Calculated properties

## unsupported (001) nanosheet comprising 6 cationic layers of orthorhombic Pca21-HfO2, polar c axis, 1 HF adsorbed on each surface per 26 Å² cell, surfaces labeled by the as-cut polarization
r2SCAN+rVV10 results
remark: not checked against measurements; the film left that phase as it relaxed, and what it became depends on the search
average bond length of 4-fold coordinated O at the negative polar surface: 2.17 Å
mean net atomic charge from Bader analysis for oxygen bonded to 4 cations on the face at the negative end of the polarisation: -1.34 e
average bond length of OH coordinated to 2 cations on the negatively polarized surface: 2.16 Å
mean Bader charge on OH bonded to 2 cations at the negative polar face: -0.66 e

## a free-standing (100) film of 6 cation layers cut from polar orthorhombic (Pca21) Hf0.5Zr0.5O2, polar axis c, Hf and Zr in alternate planes, with 1 × (O replaced by NH) on each face per 26 Å² cell
r2SCAN+rVV10 results
remark: not checked against measurements
average M–O_4c bond length on the positive polar face: 2.21 Å
average net atomic charge (Bader) of oxygen with 4 cation neighbors at the polarization's positive face: -1.35 e